Relaxed structures from a DFT study of these cases:
- Sn on Ga's site with added H near the interface of amorphous Al2O3 on amorphous InGaZnO4
- Sn on Ga's site near the interface of amorphous Al2O3 on amorphous InGaZnO4

They can include metastable forms and reference structures, such as a clean host or a free molecule. Learned potentials proposed many of the starting structures, and made any amorphous part.

A periodic cell (Al52Ga19HIn20O158SnZn20, charge +2), relaxed in r2SCAN:
271
Lattice="11 0 0 0 11 0 0 0 25.6374" pbc="T T T"
Ga 8.364 3.669 0.232
O 7.607 9.457 0.245
O 0.301 10.065 0.151
Zn 6.857 0.182 0.546
In 2.607 3.931 0.522
Zn 3.61 0.293 0.584
O 5.696 7.197 0.696
O 5.812 3.226 1.121
O 9.038 5.211 1.078
Ga 5.704 5.327 1.093
In 3.539 7.509 1.102
O 1.329 7.739 1.103
In 9.452 9.084 1.095
In 0 6.061 1.198
O 3.841 5.38 1.304
Zn 10.98 2.618 1.517
O 9.072 2.554 1.627
O 3.281 9.702 1.622
O 3.297 2.049 1.767
Zn 1.393 9.757 1.8
O 5.608 0.071 2.13
O 1.004 4.213 2.122
O 0.749 0.978 2.347
H 7.82 1.69 2.426
Sn 5.286 1.967 2.478
O 9.648 7.451 2.518
O 8.942 10.521 2.597
O 6.423 5.507 2.877
Zn 8.452 5.738 2.912
O 4.348 7.619 3.111
Ga 2.261 1.637 3.296
O 7.304 1.76 3.278
Ga 10.451 0.174 3.413
O 1.095 6.537 3.539
O 0.457 9.565 3.538
In 4.277 9.752 3.515
Zn 9.021 2.849 3.599
Ga 1.397 4.712 3.926
Ga 10.786 7.797 3.943
O 4.652 2.673 4.136
Zn 5.09 4.66 4.111
O 2.94 0.231 4.228
O 9.334 4.549 4.264
Zn 2.906 6.987 4.273
In 6.106 7.295 4.333
In 7.573 10.797 4.315
O 1.617 2.885 4.437
O 6.11 9.374 4.417
O 3.239 5.082 4.551
O 9.993 1.428 4.669
O 7.98 6.896 5.083
Zn 1.646 9.966 5.095
O 3.037 8.676 5.162
O 6.326 4.109 5.563
Ga 5.645 2.392 5.729
O 10.748 7.991 5.726
O 8.928 10.081 5.725
Zn 0.095 2.904 5.751
O 0.86 4.846 5.847
O 6.697 0.933 5.904
In 8.324 4.983 6.028
O 5.099 6.722 6.122
In 2.773 3.971 6.375
O 4.075 2.244 6.68
In 8.791 8.192 6.706
Zn 0.366 6.452 6.77
O 0.943 10.669 6.758
In 9.892 0.503 6.917
In 3.97 8.212 6.99
Zn 2.705 0.838 7.12
O 9.692 2.641 7.136
O 1.465 2.492 7.231
O 4.217 10.333 7.327
O 9.491 6.217 7.426
Zn 5.67 5.382 7.466
O 1.828 7.586 7.623
In 6.407 10.81 7.701
O 7.027 8.77 7.773
O 7.433 4.475 7.872
Ga 0.886 9.187 7.909
O 3.992 4.478 8.003
O 8.39 0.405 8.401
O 10.157 8.891 8.468
O 6.024 1.883 8.59
In 8.035 2.59 8.586
Ga 4.338 2.695 8.598
In 0.234 3.067 8.845
O 3.312 1.111 9.124
Zn 8.574 5.538 9.079
O 4.217 8.283 9.099
Ga 3.889 10.176 9.244
O 10.905 1.008 9.288
O 5.914 6.107 9.331
O 1.965 9.709 9.363
Zn 2.26 7.542 9.606
O 9.455 3.845 9.706
In 6.336 8.156 9.669
O 5.697 10.391 9.848
Zn 1.602 0.505 10.021
O 1.674 3.92 10.043
Ga 9.99 7.942 10.089
O 8.315 7.107 10.228
In 9.347 0.211 10.42
O 4.505 3.406 10.408
Ga 4.693 5.276 10.395
O 0.47 6.931 10.396
Zn 6.007 1.303 10.534
O 7.911 1.74 10.658
O 3.183 6.369 10.811
Ga 2.846 3.016 11.226
O 9.746 9.375 11.272
O 2.103 1.401 11.617
In 1.184 5.344 11.639
In 9.125 3.038 11.749
O 3.408 9.361 11.793
Zn 7.494 6.384 11.987
Ga 4.224 7.509 11.983
O 5.913 8.462 11.985
O 5.412 5.92 12.065
O 5.174 1.227 12.244
O 10.968 3.647 12.317
O 10.059 1.011 12.402
Zn 5.021 10.324 12.364
O 8.114 4.675 12.473
O 2.788 4.194 12.61
Ga 0.84 1.271 12.915
Ga 9.797 8.964 13.082
O 8.308 7.8 13.251
Ga 2.275 9.137 13.263
Zn 4.336 4.875 13.449
O 0.532 8.298 13.395
O 3.223 7.385 13.497
Ga 5.959 2.028 13.656
O 7.828 2.219 13.723
O 0.527 5.631 13.653
Ga 6.69 8.474 13.797
O 1.478 10.775 13.806
O 5.869 3.825 14.025
Al 0.015 4.011 14.11
Al 7.711 4.12 14.094
O 6.263 10.232 14.06
O 0.663 2.338 14.377
O 9.507 10.033 14.549
Al 0.624 7.021 14.637
In 9.336 1.147 14.785
O 9.378 3.837 14.891
O 7.428 5.637 15.064
O 3.072 9.285 15.074
O 5.705 7.655 15.232
O 4.101 5.731 15.327
Al 3.609 7.556 15.304
O 5.334 1.487 15.352
Al 1.883 10.493 15.542
O 10.189 7.305 15.605
O 3.024 3.408 15.748
O 1.949 6.809 15.737
Al 6.193 10.973 15.664
Al 5.791 5.769 15.844
O 0.652 4.269 16.006
Al 2.435 5.072 16.04
Al 8.633 6.548 16.041
Al 9.802 9.048 16.032
Al 1.349 2.526 16.07
O 7.84 0.367 16.212
O 2.198 1.015 16.276
Al 4.583 2.816 16.339
O 8.157 8.311 16.324
O 0.444 9.734 16.337
O 10.478 1.909 16.575
Al 9.755 3.614 16.707
O 5.707 4.167 16.773
O 5.518 9.805 16.79
Al 6.495 8.273 16.93
O 8.912 5.212 17.211
O 8.035 2.881 17.268
O 3.933 7.714 17.268
O 6.627 6.449 17.387
Al 7.239 4.407 17.63
O 2.713 10.226 17.73
Al 7.892 1.212 17.763
O 2.492 5.239 17.815
Al 4.163 9.361 17.819
O 4.267 1.983 17.851
Al 0.97 9.64 18.041
Al 2.626 1.095 18.101
O 1.52 2.613 18.051
Al 2.697 6.913 18.289
O 10.312 3.567 18.523
O 10.164 9.137 18.518
O 6.466 0.593 18.614
Al 10.858 1.823 18.615
Al 1.139 4.347 18.629
O 1.361 8.013 18.551
O 6.741 8.567 18.708
O 0.828 0.236 18.849
O 9.284 0.872 18.791
O 0.111 5.799 18.889
Al 9.446 5.105 19.232
Al 7.203 6.857 19.152
O 7.451 4.823 19.343
Al 10.692 7.492 19.264
Al 5.092 1.594 19.385
O 8.939 6.895 19.362
O 4.541 9.41 19.618
Al 9.466 10.333 19.621
Al 6.377 10.046 19.749
O 3.358 0.959 19.841
O 3.432 6.793 19.907
O 1.881 4.285 20.314
O 5.917 2.918 20.356
O 5.937 6.481 20.357
O 0.451 1.925 20.504
O 7.987 10.176 20.493
Al 0.942 0.232 20.724
Al 4.802 7.826 20.72
Al 6.131 4.721 20.763
O 5.601 0.454 20.852
O 2.08 9.869 20.945
Al 3.776 10.557 20.88
O 9.766 4.727 20.96
Al 2.933 5.533 21.029
O 0.121 7.526 20.992
O 10.441 10.386 21.064
Al 1.313 3.062 21.449
O 6.117 8.871 21.484
O 4.357 4.645 21.629
Al 6.526 1.82 21.676
Al 0.043 5.814 21.821
Al 1.675 8.179 21.78
O 3.584 8.204 22.021
Al 7.573 9.592 22.094
O 8.189 2.347 22.17
O 1.808 6.291 22.155
O 7.166 4.88 22.287
O 2.717 2.439 22.413
Al 8.844 4.183 22.394
O 0.477 3.987 22.647
O 3.932 10.919 22.686
O 0.931 0.453 22.804
Al 10.487 10.071 22.79
Al 4.111 3.426 22.885
O 9.007 8.953 22.901
O 7.078 0.104 23.057
O 5.596 2.462 23.068
O 9.8 5.947 23.106
Al 2.575 0.86 23.235
O 0.731 8.821 23.268
Al 4.138 7.893 23.647
Al 8.414 1.419 23.688
Al 6.567 5.741 23.723
O 5.011 6.422 23.67
Al 5.388 10.797 23.675
Al 9.251 7.42 23.802
O 9.79 0.351 23.983
O 9.27 3.566 24.149
O 7.567 7.126 24.248
Al 0.047 3.851 24.31
O 5.373 9.119 24.262
O 4.017 3.458 24.661
Al 0.468 0.64 24.77
O 2.818 8.072 24.773
O 2.285 0.618 24.914
Al 5.718 2.696 24.951
Al 1.026 8.406 25.012
O 5.196 0.819 25.131
O 7.48 1.925 25.145
O 6.684 4.566 25.089
O 0.412 2.367 25.244
O 0.977 5.004 25.246
O 10.247 7.713 25.246
Al 6.561 8.206 25.232

A periodic cell (Al52Ga19HIn20O158SnZn20, charge +2), relaxed in HSE06:
271
Lattice="11 0 0 0 11 0 0 0 25.6374" pbc="T T T"
Ga 8.322 3.806 0.054
O 7.604 9.335 0.183
O 0.285 9.894 0.235
In 2.629 3.955 0.458
Zn 3.553 0.376 0.647
O 5.726 7.226 0.671
Zn 6.577 10.794 0.663
O 5.905 3.296 1.086
O 9.055 5.178 1.071
Ga 5.721 5.364 1.06
In 10.984 6.088 1.093
In 3.594 7.509 1.072
O 1.403 7.649 1.081
In 9.422 9.028 1.065
O 3.868 5.386 1.264
H 8.815 1.736 1.374
O 9.046 2.651 1.571
Zn 0.042 2.862 1.636
O 3.298 9.691 1.619
O 0.364 0.952 1.723
O 3.36 2.133 1.746
Zn 1.431 9.531 1.837
O 0.982 4.428 2.139
O 5.474 0.115 2.18
Sn 5.512 2.034 2.458
O 9.672 7.437 2.499
O 8.84 10.504 2.526
O 6.401 5.536 2.868
Zn 8.444 5.723 2.884
Ga 10.419 0.235 3.136
O 4.353 7.632 3.117
Ga 2.773 1.92 3.517
O 0.408 9.642 3.497
In 4.255 9.774 3.53
O 7.138 1.794 3.567
Zn 8.76 2.772 3.642
O 1.119 6.645 3.681
Ga 10.76 7.856 3.942
Ga 1.343 4.8 3.965
O 4.53 2.621 4.056
Zn 5.041 4.718 4.112
O 2.864 0.247 4.157
O 9.234 4.487 4.228
O 1.507 2.911 4.281
Zn 2.934 7.024 4.311
In 6.116 7.359 4.307
O 10.015 1.435 4.439
O 6.131 9.424 4.356
In 7.598 10.871 4.386
O 3.199 5.075 4.597
O 7.962 6.927 5.068
Zn 1.585 10.02 5.065
O 3.031 8.752 5.162
O 6.254 4.086 5.505
Ga 5.635 2.358 5.674
Zn 0.058 2.761 5.669
O 10.701 8.043 5.725
O 8.887 10.13 5.831
O 0.804 4.813 5.852
O 6.643 0.908 6.024
In 8.263 5.013 5.97
O 5.097 6.754 6.092
In 2.716 4.008 6.433
O 4.053 2.271 6.638
Zn 0.321 6.466 6.718
In 8.761 8.203 6.712
O 0.96 10.646 6.79
In 3.974 8.239 6.973
In 9.916 0.376 7.129
Zn 2.716 0.838 7.142
O 9.697 2.486 7.125
O 1.439 2.478 7.178
O 4.22 10.332 7.345
O 9.445 6.229 7.376
Zn 5.643 5.39 7.462
O 1.837 7.559 7.598
O 7.428 4.446 7.799
O 7.023 8.76 7.811
In 6.407 10.796 7.774
Ga 0.917 9.15 7.91
O 3.977 4.473 7.998
O 8.361 0.369 8.531
O 10.182 8.895 8.469
O 6.022 1.898 8.639
In 8.029 2.567 8.568
Ga 4.341 2.693 8.587
In 0.219 3.023 8.813
Zn 8.559 5.53 9.031
O 3.297 1.12 9.108
O 4.231 8.269 9.071
Ga 3.89 10.16 9.245
O 10.891 0.969 9.308
O 5.92 6.075 9.337
O 1.988 9.688 9.366
O 9.446 3.825 9.647
Zn 2.274 7.516 9.594
In 6.323 8.124 9.68
O 5.67 10.39 9.876
Zn 1.605 0.477 10.033
O 1.63 3.902 10.015
Ga 9.992 7.959 10.1
O 8.328 7.095 10.215
O 4.472 3.405 10.394
Ga 4.701 5.264 10.428
O 0.472 6.94 10.396
In 9.344 0.239 10.525
Zn 6.016 1.325 10.569
O 7.926 1.775 10.699
O 3.202 6.377 10.813
Ga 2.81 3.019 11.203
O 9.752 9.377 11.303
O 2.08 1.403 11.613
In 1.187 5.355 11.633
In 9.139 3.083 11.739
O 3.417 9.345 11.832
Zn 7.509 6.387 11.998
Ga 4.23 7.5 12.009
O 5.924 8.443 11.989
O 5.416 5.913 12.074
O 5.206 1.221 12.282
O 10.952 3.705 12.301
Zn 5.026 10.32 12.386
O 10.085 1.036 12.457
O 8.099 4.668 12.48
O 2.801 4.217 12.56
Ga 0.877 1.246 12.967
Ga 9.813 8.942 13.115
O 8.311 7.802 13.258
Ga 2.294 9.12 13.307
O 0.549 8.289 13.424
Zn 4.335 4.858 13.469
O 3.246 7.373 13.526
Ga 5.967 2.03 13.7
O 0.583 5.636 13.659
O 7.832 2.214 13.772
Ga 6.696 8.466 13.814
O 1.508 10.759 13.85
O 5.883 3.826 14.04
Al 0.055 4.021 14.102
Al 7.732 4.109 14.109
O 6.266 10.219 14.082
O 0.807 2.412 14.341
O 9.528 10.019 14.577
Al 0.651 7.008 14.664
In 9.302 1.119 14.818
O 9.418 3.85 14.872
O 7.451 5.619 15.082
O 3.1 9.267 15.095
O 5.734 7.641 15.248
O 4.126 5.723 15.347
Al 3.633 7.541 15.333
O 5.343 1.477 15.388
O 10.202 7.288 15.612
Al 1.921 10.473 15.592
Al 6.192 10.957 15.687
O 3.065 3.409 15.778
O 1.975 6.797 15.761
Al 5.815 5.748 15.859
O 0.683 4.269 16.02
Al 1.394 2.526 16.062
Al 2.459 5.065 16.066
Al 8.644 6.537 16.064
Al 9.834 9.028 16.056
O 7.832 0.349 16.235
O 2.232 1.009 16.29
Al 4.601 2.799 16.392
O 8.186 8.3 16.351
O 0.475 9.704 16.359
O 10.503 1.898 16.5
Al 9.802 3.604 16.681
O 5.734 4.15 16.793
O 5.542 9.785 16.814
Al 6.519 8.258 16.949
O 8.942 5.189 17.208
O 8.067 2.857 17.255
O 3.968 7.7 17.289
O 6.664 6.434 17.389
Al 7.279 4.38 17.621
O 2.743 10.205 17.724
Al 7.901 1.198 17.782
O 2.529 5.227 17.836
Al 4.194 9.344 17.849
O 4.285 1.967 17.903
O 1.543 2.603 18.037
Al 2.639 1.075 18.123
Al 1.004 9.617 18.066
Al 2.74 6.896 18.314
O 10.341 3.553 18.488
O 1.393 7.981 18.55
O 10.204 9.125 18.535
Al 10.89 1.819 18.62
Al 1.177 4.325 18.637
O 6.485 0.581 18.656
O 6.751 8.537 18.73
O 0.864 0.234 18.828
O 9.321 0.855 18.764
O 0.153 5.775 18.906
Al 9.484 5.086 19.202
Al 7.235 6.831 19.153
O 7.473 4.797 19.332
O 8.971 6.868 19.326
Al 10.72 7.473 19.256
Al 5.103 1.55 19.44
O 4.577 9.401 19.64
Al 9.505 10.332 19.63
Al 6.4 10.023 19.788
O 3.375 0.913 19.878
O 3.503 6.769 19.919
O 1.946 4.261 20.319
O 0.471 1.948 20.436
O 5.954 2.884 20.392
O 5.992 6.456 20.381
O 8.018 10.188 20.487
Al 0.966 0.234 20.712
Al 4.87 7.82 20.725
Al 6.18 4.687 20.752
O 2.063 9.797 20.844
O 5.631 0.424 20.913
O 9.802 4.711 20.923
Al 3.742 10.49 20.93
Al 2.986 5.514 21.038
O 0.129 7.519 20.979
O 10.445 10.403 21.078
Al 1.339 3.031 21.44
O 6.202 8.861 21.492
Al 6.613 1.783 21.692
O 4.411 4.638 21.683
Al 1.673 8.194 21.742
Al 0.09 5.811 21.767
O 3.627 8.292 21.98
O 1.856 6.322 22.115
Al 7.651 9.628 22.106
O 8.267 2.35 22.193
O 7.21 4.845 22.265
Al 8.913 4.192 22.367
O 1.001 0.477 22.545
O 2.711 2.452 22.475
O 0.516 4.016 22.603
O 3.879 10.953 22.738
Al 4.152 3.361 22.876
Al 10.632 10.232 22.852
O 9.847 5.993 23.03
O 9.096 9.082 22.964
O 7.159 0.149 23.066
O 5.608 2.347 23.074
Al 2.476 0.863 23.296
O 0.782 8.855 23.265
Al 6.611 5.789 23.628
Al 4.161 8.046 23.614
Al 5.413 10.934 23.627
Al 8.507 1.434 23.723
O 5.139 6.638 23.667
Al 9.341 7.479 23.724
O 9.372 3.664 24.119
O 7.653 7.139 24.135
O 9.967 0.489 24.165
O 5.405 9.242 24.241
Al 0.142 3.916 24.279
O 4.091 3.457 24.65
O 2.865 8.117 24.767
Al 5.769 2.673 24.944
O 2.164 0.562 24.971
O 6.683 4.672 25.034
Al 1.064 8.387 24.991
O 7.545 2.081 25.08
Al 6.538 8.132 25.071
O 5.245 0.829 25.191
O 1.065 5.099 25.183
O 10.287 7.649 25.223
O 0.562 2.554 25.339
Al 0.429 0.718 25.467

A periodic cell (Al52Ga19HIn20O158SnZn20, charge +1, net moment 1 μB), relaxed in HSE06:
271
Lattice="11 0 0 0 11 0 0 0 25.6374" pbc="T T T"
Zn 7.638 0.27 0.059
Ga 8.346 3.779 0.215
O 7.647 9.419 0.31
O 0.4 9.913 0.253
Zn 3.454 0.418 0.485
In 2.648 3.958 0.533
O 9.555 0.514 0.676
O 5.74 7.214 0.689
O 9.065 5.299 1.001
O 5.861 3.18 1.115
Ga 5.746 5.328 1.08
In 0.023 6.112 1.104
In 3.627 7.508 1.084
O 1.456 7.675 1.09
H 9.294 1.368 1.161
In 9.51 9.114 1.169
O 3.9 5.388 1.291
O 9.06 2.739 1.628
O 3.43 9.828 1.642
O 3.242 2.095 1.692
Zn 10.982 2.847 1.685
Zn 1.534 9.577 1.845
O 1.035 4.399 2.14
O 0.721 1.091 2.348
Sn 5.383 1.745 2.357
O 9.764 7.388 2.504
O 6.442 5.529 2.862
Zn 8.515 5.665 2.88
O 9.044 10.157 2.952
O 4.31 7.635 3.121
O 7.149 1.424 3.274
Ga 2.302 1.669 3.272
Ga 10.489 0.175 3.382
O 0.579 9.575 3.543
Zn 8.622 2.65 3.552
In 4.173 9.733 3.64
O 1.175 6.619 3.696
O 4.661 2.595 3.974
Zn 5.086 4.56 4.004
Ga 1.425 4.776 3.952
Ga 10.822 7.843 3.952
O 9.156 4.349 4.237
O 6.109 9.401 4.196
O 2.881 0.255 4.271
In 6.112 7.306 4.275
O 1.6 2.916 4.39
Zn 2.978 6.971 4.379
In 7.637 10.752 4.447
O 9.925 1.379 4.65
O 3.268 5.047 4.577
O 7.949 6.899 5.094
O 3.055 8.703 5.236
Zn 1.613 9.96 5.167
O 6.257 4.049 5.527
Ga 5.598 2.305 5.598
Zn 0.003 2.862 5.656
O 10.713 8.03 5.738
O 0.823 4.818 5.841
O 6.663 0.897 5.993
In 8.239 4.965 5.974
O 8.836 10.078 5.979
O 5.112 6.769 6.098
In 2.733 3.888 6.331
O 4.068 2.196 6.635
Zn 0.348 6.453 6.724
In 8.771 8.148 6.759
O 0.931 10.638 6.836
In 3.999 8.205 7.045
In 9.901 0.465 7.056
Zn 2.699 0.822 7.13
O 1.417 2.453 7.191
O 9.689 2.571 7.176
Zn 5.62 5.343 7.42
O 9.461 6.187 7.381
O 4.248 10.308 7.367
O 1.826 7.568 7.644
O 7.413 4.454 7.832
O 7.012 8.75 7.843
In 6.438 10.8 7.777
O 3.954 4.428 7.939
Ga 0.882 9.149 7.964
O 8.382 0.402 8.53
O 10.164 8.852 8.534
In 8.022 2.585 8.598
Ga 4.344 2.678 8.559
O 6.025 1.883 8.653
In 0.216 3.048 8.815
Zn 8.561 5.53 9.039
O 3.3 1.111 9.11
O 4.218 8.277 9.135
O 5.881 6.081 9.309
Ga 3.896 10.174 9.261
O 10.886 1.004 9.35
O 1.981 9.697 9.396
Zn 2.256 7.53 9.633
O 9.439 3.838 9.69
In 6.318 8.114 9.699
O 5.675 10.39 9.911
Zn 1.603 0.498 10.027
O 1.614 3.922 10.037
O 8.315 7.079 10.247
Ga 9.976 7.952 10.167
O 4.463 3.407 10.376
Ga 4.692 5.262 10.414
In 9.344 0.232 10.524
O 0.467 6.954 10.465
Zn 6.012 1.328 10.575
O 7.926 1.766 10.729
O 3.192 6.366 10.826
Ga 2.808 3.03 11.194
O 9.722 9.382 11.358
O 2.079 1.418 11.615
In 1.188 5.356 11.662
In 9.142 3.084 11.75
O 3.43 9.33 11.835
Zn 7.502 6.378 12.016
Ga 4.232 7.489 12.012
O 5.935 8.422 12.009
O 5.414 5.899 12.068
O 5.204 1.217 12.291
O 10.947 3.712 12.329
Zn 5.05 10.308 12.363
O 10.077 1.03 12.504
O 8.088 4.659 12.498
O 2.799 4.207 12.573
Ga 0.879 1.264 12.967
Ga 9.81 8.95 13.179
O 8.32 7.784 13.296
Ga 2.299 9.113 13.298
O 0.551 8.297 13.447
Zn 4.335 4.852 13.467
O 3.24 7.358 13.527
Ga 5.964 2.022 13.708
O 0.584 5.647 13.69
O 7.827 2.214 13.801
Ga 6.703 8.458 13.833
O 1.533 10.769 13.825
O 5.873 3.818 14.054
Al 0.051 4.031 14.124
Al 7.723 4.1 14.124
O 6.279 10.214 14.081
O 0.804 2.418 14.351
Al 0.653 7.024 14.694
O 9.529 9.996 14.661
In 9.306 1.092 14.813
O 9.412 3.873 14.888
O 7.436 5.613 15.091
O 3.133 9.275 15.072
O 4.119 5.718 15.347
Al 3.643 7.543 15.329
O 5.72 7.631 15.251
O 5.328 1.464 15.391
Al 1.955 10.486 15.556
O 10.219 7.288 15.665
Al 6.19 10.949 15.684
O 3.063 3.413 15.779
O 1.985 6.81 15.781
Al 5.803 5.738 15.868
O 0.685 4.277 16.029
Al 8.651 6.531 16.043
Al 1.392 2.535 16.063
Al 2.462 5.069 16.069
O 7.818 0.361 16.235
Al 9.847 9.021 16.189
O 2.239 1.018 16.273
O 8.166 8.27 16.34
O 0.535 9.69 16.309
Al 4.594 2.793 16.39
O 10.493 1.906 16.503
Al 9.774 3.603 16.687
O 5.72 4.14 16.8
O 5.549 9.772 16.807
Al 6.513 8.238 16.949
O 8.917 5.196 17.216
O 8.049 2.871 17.263
O 3.962 7.699 17.293
O 6.624 6.418 17.408
Al 7.256 4.392 17.641
O 2.773 10.216 17.702
Al 7.877 1.21 17.776
O 2.529 5.226 17.841
Al 4.208 9.339 17.85
O 4.276 1.969 17.906
O 1.536 2.611 18.021
Al 1.045 9.626 18.002
Al 2.636 1.082 18.104
Al 2.716 6.903 18.301
O 10.141 9.123 18.354
O 10.325 3.556 18.486
O 1.368 8 18.526
O 6.47 0.584 18.649
Al 10.875 1.818 18.588
Al 1.151 4.333 18.613
O 9.312 0.846 18.725
O 6.76 8.539 18.722
O 0.87 0.232 18.751
O 0.126 5.792 18.818
Al 9.47 5.106 19.177
Al 7.215 6.828 19.163
Al 10.71 7.475 19.213
O 8.957 6.893 19.324
Al 5.09 1.56 19.446
O 7.471 4.802 19.353
Al 9.471 10.305 19.547
O 4.575 9.39 19.629
Al 6.391 10.015 19.784
O 3.32 0.924 19.876
O 3.437 6.79 19.927
O 1.866 4.282 20.32
O 0.455 1.925 20.388
O 5.934 2.871 20.416
O 5.941 6.44 20.352
O 8.017 10.217 20.481
Al 1.024 0.205 20.609
Al 4.845 7.814 20.72
Al 6.141 4.681 20.783
O 2.118 9.754 20.787
O 5.567 0.413 20.877
O 9.817 4.772 20.902
O 0.156 7.502 20.937
O 10.512 10.299 20.917
Al 3.771 10.514 20.927
Al 2.946 5.51 21.032
Al 1.291 3.013 21.425
O 6.205 8.84 21.445
O 4.366 4.626 21.644
Al 1.709 8.185 21.721
Al 6.568 1.742 21.753
Al 0.082 5.833 21.777
O 3.64 8.247 22.011
O 8.229 2.442 22.089
O 1.834 6.303 22.148
Al 7.612 9.649 22.103
Al 8.888 4.323 22.335
O 7.186 4.924 22.294
O 1.041 0.434 22.404
O 2.683 2.473 22.463
O 0.451 3.964 22.621
Al 10.636 10.196 22.688
O 3.874 10.948 22.759
Al 4.116 3.398 22.894
O 9.083 9.069 22.915
O 7.02 0.131 23.013
O 9.794 5.995 23.038
O 5.592 2.432 23.091
Al 2.446 0.866 23.245
O 0.795 8.862 23.228
Al 8.758 1.822 23.635
Al 4.188 7.954 23.637
Al 6.6 5.803 23.72
O 5.049 6.477 23.668
Al 5.369 10.856 23.718
O 9.976 0.538 23.811
Al 9.311 7.499 23.766
O 9.329 3.588 24.089
O 7.615 7.191 24.208
Al 0.129 3.852 24.312
O 5.422 9.158 24.254
O 4.044 3.466 24.67
O 2.888 8.134 24.779
O 2.01 0.611 24.893
O 7.553 2.057 24.979
Al 5.713 2.653 24.963
Al 1.09 8.424 24.98
O 6.721 4.647 25.111
O 5.217 0.83 25.221
O 1.056 5.027 25.204
O 10.322 7.703 25.218
Al 6.592 8.233 25.224
Al 0.161 0.663 25.306
O 0.362 2.471 25.395
